First-principles data

Formula & Space group & Method & Bulk modulus B [GPa] \\
\hline
orthorhombic RbCuO$_{2}$ & Cmcm & r²SCAN+U+rVV10 & 40 \\